Calculations on monoclinic ReTl2Cl2Br4 (C2/m) with optB86b-vdW (remark: not the ground state) yield a maximum site-projected spin moment of 2.291 Bohr magnetons.